MoTiSi₄(110) in F222, no. 22, 8.2 Å slab | RPBE | computed band gap 0.00 eV
AgScGe in P31m, no. 157, substitutional Al on the Ge site (next to 6 Ag and 3 Sc), sublattice concentration 1/18 | r2SCAN+D3(BJ)-ATM (remark: doubtful: it includes the strain energy of another functional's geometry) | substitution energy 0.31 eV